| Compound | System | Functional | Remark | log10(k_des/s⁻¹) at 200 °C | log10(k_des/s⁻¹) at 300 °C | log10(k_des/s⁻¹) at 400 °C |
|---|---|---|---|---|---|---|
| CH2CCH2 adsorbed on Al-terminated NiAl(100) | - | detailed balance with unit sticking on optB88-vdW//rev-vdW-DF2 | the same calculation in rev-vdW-DF2 missed its lab check on binding energies | -12.1 | -6.9 | -3.3 |
| Al(CH3)F2* on Rh(100) | - | detailed balance with unit sticking on optB88-vdW//rev-vdW-DF2 | the same calculation in rev-vdW-DF2 missed its lab check on binding energies; some starts fell apart, so it may be short-lived | 3.1 | 5.4 | 6.9 |
| AlF3* on Pt(111) | - | detailed balance with unit sticking on rev-vdW-DF2 | this method missed its lab check on binding energies | 5.7 | 7.3 | 8.5 |
| AlCpI2 adsorbed on Al/Cu-terminated η2-CuAl(001) (axes b < c < a) | - | detailed balance with unit sticking on optB88-vdW//rev-vdW-DF2 | the same calculation in rev-vdW-DF2 missed its lab check on binding energies; an adsorbate's ring lies on the surface, and has nearly left its metal | -11.0 | -5.7 | -2.1 |
| Ni(CH2CHCH2)2 adsorbed on Ni-terminated δ-Ni2Si(100) (axes b < a < c) | - | detailed balance with unit sticking on rev-vdW-DF2 | this method missed its lab check on binding energies | -14.1 | -8.5 | -4.6 |
| CH3CH2CH2N(CH3)CH3 on the Ni/Si-terminated NiSi(010) surface (b < a < c setting) | - | detailed balance with unit sticking on rev-vdW-DF2 | this method missed its lab check on binding energies | 5.3 | 7.5 | 9.0 |
| Ni(dmap)2 adsorbed on Al-terminated Ni2Al3(10-11) | dmap: 1-dimethylamino-2-propoxide | detailed balance with unit sticking on rev-vdW-DF2 | this method missed its lab check on binding energies | -37.8 | -28.0 | -21.1 |
| Ru(chd)(CO)3 adsorbed on Al/Ru-terminated RuAl(110) | chd: 1,3-cyclohexadiene | detailed balance with unit sticking on rev-vdW-DF2 | this method missed its lab check on binding energies | -19.5 | -12.5 | -7.6 |